HSE06-D3(BJ)//r2SCAN+rVV10 run on fluorine-passivated Ge(100)-2×1 surface with one fluorine atom on each dimer atom, etch step (*Ge)GeF3 + HF(g) → *GeH + GeF4(g) (HF breaking the last Ge-Ge back bond; once the site has reacted with 2 F2), periodic slab with a lateral area of 1.28 nm² (remark: not checked against measurements; may include the relief of strain in an etched pit; other bonds change too) finished: adsorbed product complex energy with respect to the isolated reactants = -0.10 eV, desorption energy of the gas-phase product = 0.41 eV
rev-vdW-DF2 run on surface reaction Al(C2H5)3* + CuCl* → Al(C2H5)3Cl* + Cu* on an Al/Cu-terminated η2-CuAl(001) slab in the b < c < a axis setting (remark: this method puts whole depositions too far uphill) finished: ΔEr (each adsorbed species calculated separately) = 0.39 eV
optB88-vdW//rev-vdW-DF2 run on the reaction CH3CH2I* → CH2CH2I* + H* on Rh(111) precovered with 6.0 Cl per nm², 1.01 nm² cell (remark: not checked against measurements) finished: ΔEr (each adsorbed species calculated separately) = 0.70 eV
r2SCAN+rVV10 run on a-Ta2O5, reaction Ta-O + CH3OH → Ta-OCH3 + H-O of one molecule with one Ta-O bond, one scissile bond of 1.9 Å selected for a low-lying transition state, with 6 O around the target Ta and 2 Ta around the leaving O, whose other bond is at 130° to it (remark: this method missed its lab check on reaction energies; a learned potential made the glass; other bonds change too; the search is unsure in glasses with a metal; the attacked bond doesn't fully break) finished: ΔrE relative to the infinitely separated molecule and glass, negative if exoergic = -0.65 eV
RPBE//rev-vdW-DF2 run on CF2* → CF* + F* on Ir(100) (remark: not checked against measurements) finished: ΔEr (each adsorbed species calculated separately) = -0.55 eV
rev-vdW-DF2 run on surface step C2H5* → CH3* + CH2* on silicon/titanium-terminated C54-TiSi2(131), cell axes a < b < c (remark: not checked against measurements) finished: ΔEr (each adsorbed species calculated separately) = -0.11 eV
RPBE//r2SCAN+rVV10 run on 4H-SiC(0001) with a monolayer of H (one on each outermost Si atom), etch step (*C)3Si• + F2(g) → (*C)3SiF + F(g) (the dangling bond taking F from F2), periodic slab with a lateral area of 0.98 nm² (remark: not checked against measurements; on the hexagonally stacked one of this polytype's two terraces; other bonds change too) finished: overall reaction energy (isolated reactants to isolated products) = -4.30 eV, adsorbed product complex energy with respect to the isolated reactants = -6.56 eV, desorption energy of the gas-phase product = 2.26 eV
r2SCAN+rVV10 run on amorphous TeO2, reaction Te-O + NH3 → Te-NH2 + H-O of one molecule with one Te-O bond, at one 2.12 Å bond picked for a low product, with the attacked Te bonded to 4 O, and the leaving O to 2 Te at an angle of 141° to the bond (remark: this method missed its lab check on reaction energies; a learned potential made the glass; other bonds change too) finished: ΔrE relative to the infinitely separated molecule and glass, negative if exoergic = -0.10 eV
r2SCAN+rVV10//rev-vdW-DF2 run on reaction Al(iPr-amd)Cl* → Al(iPr-amd)* + Cl* on Al/Cu-terminated θ-CuAl2(101), iPr-amd: N,N'-diisopropylacetamidinate (remark: this method puts whole depositions too far uphill) finished: ΔEr (each adsorbed species calculated separately) = 0.37 eV
optB88-vdW//rev-vdW-DF2 run on reaction Si(CH3)2(N(C(CH3)(NCH(CH3)2))(CH(CH3)2))* → iPr-amd* + Si(CH3)2* on Co(0001), iPr-amd: N,N'-diisopropylacetamidinate (remark: not checked against measurements) finished: ΔEr (each adsorbed species calculated separately) = -0.21 eV
r2SCAN+rVV10//rev-vdW-DF2 run on the reaction Ni(cyclo[CCHCHCHCH])(CH2CHCH2)* → Ni(CH2CHCH2)* + cyclo[CCHCHCHCH]* on Al-terminated Ni2Al3(10-11) (remark: this method puts whole depositions too far uphill; an adsorbate's ring lies on the surface, and has nearly left its metal) finished: ΔEr (each adsorbed species calculated separately) = -0.23 eV
PBE0-D3(BJ) on r2SCAN+rVV10 geometries run on a-GeSe, reaction Ge-Ge + H2 → Ge-H + H-Ge of one molecule with one Ge-Ge bond, for cleavage of one 2.7 Å bond chosen for its low TS energy, with attack on Ge bound to 3 Se and 1 Ge, the leaving-group Ge joined to 2 Se and 2 Ge at 101°, 113° and 127° to the cleaved bond (remark: the same calculation in r2SCAN+rVV10 missed its lab check on reaction energies; a learned potential made the glass; other bonds change too) finished: ΔrE relative to the infinitely separated molecule and glass, negative if exoergic = 0.29 eV
optB88-vdW//rev-vdW-DF2 run on the reaction ZrHF3* → ZrF3* + H* on Al-terminated D023-ZrAl3(110) (remark: this method puts whole depositions too far uphill) finished: ΔEr (each adsorbed species calculated separately) = 0.58 eV
r2SCAN+rVV10 run on monoclinic HfO2(-111) bearing 2.3 terminal OH and 2.3 bridging OH per nm² (hydroxylated), reaction O-BCl2* + H2O → O-BCl(OH)* + HCl (co-reactant's ligand exchange; following O-H* + BCl3 → O-BCl2* + HCl; the grafted B is bonded to two O of the surface), periodic cell with a 1.31 nm² cross section (remark: not checked against measurements; other bonds change too; the reference surface relaxed to a lower form) finished: overall reaction energy ΔE (isolated reactants → isolated products) = 0.32 eV, reaction energy ΔE from non-interacting reactants to adsorbed products, desorption not included = -0.26 eV, desorption energy of the gas-phase product = 0.59 eV
rev-vdW-DF2 run on reaction Ni(Cp)* + H* → Ni* + CpH* on Al-terminated NiAl(100) (remark: this method puts whole depositions too far uphill) finished: ΔEr (each adsorbed species calculated separately) = 0.09 eV
rev-vdW-DF2 on r2SCAN+rVV10 geometries run on amorphous Y2Si2O7, reaction Si-O + HF → Si-F + H-O of one molecule with one Si-O bond, at one 1.64 Å bond picked for a low transition state, with the attacked Si bonded to 4 O, and the leaving O to 1 Si and 2 Y at angles of 106° and 147° to the bond (remark: the same calculation in r2SCAN+rVV10 missed its lab check on reaction energies; a learned potential made the glass; other bonds change too; the search is unsure in glasses with a metal; the molecule splits at another bond first) finished: ΔrE relative to the infinitely separated molecule and glass, negative if exoergic = -0.36 eV
rev-vdW-DF2 run on the reaction RuCl2(CO)3* + AlH2* → RuCl(CO)3* + AlH2Cl* on Al/Ru-terminated RuAl(110) (remark: this method puts whole depositions too far uphill) finished: ΔEr (each adsorbed species calculated separately) = -1.55 eV
rev-vdW-DF2 on r2SCAN+rVV10 geometries run on a-WO3, reaction W-O + H2 → W-H + H-O of one molecule with one W-O bond, for one representative 1.83 Å W–O bond, attacked W coordinated by 6 O, leaving O by 2 W, W–O–W angle 112° (remark: the same calculation in r2SCAN+rVV10 missed its lab check on reaction energies; a learned potential made the glass; its cells are open ones, with large voids; the search is unsure in glasses with a metal; reducing the cations instead may be far more favourable; the attacked bond doesn't fully break) finished: ΔrE relative to the infinitely separated molecule and glass, negative if exoergic = 0.88 eV
optB88-vdW//rev-vdW-DF2 run on *NH3 + *O → *NH2 + *OH on ScSi(010) (Sc/Si-terminated, cell axes c < a < b) (remark: not checked against measurements) finished: ΔEr (each adsorbed species calculated separately) = -0.61 eV
r2SCAN on r2SCAN+rVV10 geometries run on a-HfAl2O5, reaction Al-O + H2 → Al-H + H-O of one molecule with one Al-O bond, reaction at Al in 4-fold O coordination, cleaving a representative 1.79 Å bond to O that is linked to 1 Al and 2 Hf at 120° and 128° to the cleaved bond (remark: the same calculation in r2SCAN+rVV10 missed its lab check on reaction energies; a learned potential made the glass; other bonds change too; the search is unsure in glasses with a metal; the attacked bond doesn't fully break) finished: ΔrE relative to the infinitely separated molecule and glass, negative if exoergic = 2.09 eV
r2SCAN+rVV10//rev-vdW-DF2 run on surface reaction N2H4(ads) → 2 NH2(ads) on Ru(10-15) with 1.8 preadsorbed Cp ligands per nm², simulation cell of 1.69 nm² in the surface plane (remark: not checked against measurements) finished: ΔEr (each adsorbed species calculated separately) = -2.52 eV
r2SCAN+rVV10//rev-vdW-DF2 run on CH3CCHCCH3(ads) → CH3CCHCCH2(ads) + H(ads) on CoSi2(110) with mixed Co/Si termination (remark: not checked against measurements) finished: ΔEr (each adsorbed species calculated separately) = 0.29 eV
r2SCAN+rVV10 run on amorphous Si3N4 with 4.3 NH2 and 4.3 NH per nm², etch step (*N)3Si(NH2) + HCl(g) → (*N)2SiCl(NH2) + *NH (HCl breaking the Si-N back bond), site with one Si atom initially bonded to four N atoms (1.73, 1.73, 1.79, 1.79 Å), 1.16 nm² surface cell (remark: not checked against measurements; its edge-sharing tetrahedra may be unusually reactive; one patch of a glass that a learned potential made; one site of one small amorphous model; the surface is metastable, as it has a lower form) finished: energy change from the separated reactants to the product = 0.30 eV
optB88-vdW//rev-vdW-DF2 run on CH2C(CH2)NC* dissociation into CH2CCH2* and CN* on the Ni/Si-terminated NiSi(111) surface (remark: not checked against measurements) finished: ΔEr (each adsorbed species calculated separately) = -0.40 eV
rev-vdW-DF2 run on SiBrCH3* → SiCH3* + Br* on W(110) (remark: not checked against measurements) finished: ΔEr (each adsorbed species calculated separately) = -4.18 eV
RPBE//rev-vdW-DF2 run on reaction Ti(N(CH3)2)3(Cp)* + H* → Ti(N(CH3)2)3* + CpH* on Si-terminated TiSi(210) (axes b < c < a) (remark: this method puts whole depositions too far uphill) finished: ΔEr (each adsorbed species calculated separately) = -0.10 eV
rev-vdW-DF2 run on bond-breaking step CH3OH* → CH2OH* + hydrogen adatom on molybdenum (321) with a preadsorbed N(CH3)2 density of 3.6 nm⁻², simulation cell of 1.11 nm² in the surface plane (remark: not checked against measurements) finished: ΔEr (each adsorbed species calculated separately) = -0.23 eV
rev-vdW-DF2 run on reaction cyclo[CH(SiI)CHCHCHCH]* → cyclo[CH(Si)CHCHCHCH]* + I* on Si-terminated HfSi(210) (axes b < c < a) (remark: not checked against measurements) finished: ΔEr (each adsorbed species calculated separately) = 0.23 eV
RPBE//r2SCAN+rVV10 run on otherwise H-covered Ge(001)-2×1, reaction I* + H* → HI(g) (recombinative desorption) at neighbouring atoms of two dimers in one row (Ge-I and Sn-H), 2.56 nm² cell (remark: not checked against measurements) finished: reaction energy including product desorption = 1.47 eV
PBE0-D3(BJ) on r2SCAN+rVV10 geometries run on amorphous SiO2 of ordinary density, built by bond switching, reaction Si-O + HBr → Si-Br + H-O of one molecule with one Si-O bond, at one 1.61 Å bond picked as typical, with the attacked Si bonded to 4 O, and the leaving O to 2 Si at an angle of 146° to the bond (remark: the same calculation in r2SCAN+rVV10 missed its lab check on reaction energies; the glass is a bond-switching model; the attacked bond doesn't fully break) finished: ΔrE relative to the infinitely separated molecule and glass, negative if exoergic = 1.39 eV
r2SCAN on r2SCAN+rVV10 geometries run on a-InGaZnO4, reaction Ga-O + HCl → Ga-Cl + H-O of one molecule with one Ga-O bond, one representative 1.87 Å bond, the attacked gallium having 5 O neighbours and the leaving O having 1 Ga, 2 Zn and 1 In neighbours at 103°, 106° and 131° from the bond (remark: the same calculation in r2SCAN+rVV10 missed its lab check on reaction energies; a learned potential made the glass; other bonds change too; the search is unsure in glasses with a metal; the molecule falls apart with no barrier; the attacked bond doesn't fully break) finished: ΔrE relative to the infinitely separated molecule and glass, negative if exoergic = 1.91 eV
RPBE//rev-vdW-DF2 run on the reaction Ir(CH2CHCH)* → Ir* + CH2CHCH* on Al/Ir-terminated IrAl(110) precovered with 5.9 Al(CH3) per nm², 1.02 nm² cell (remark: this method puts whole depositions too far uphill; the layer rearranges into a higher form than its reference, and a lower one may exist; an adsorbed state may be short-lived) finished: ΔEr (each adsorbed species calculated separately) = 0.76 eV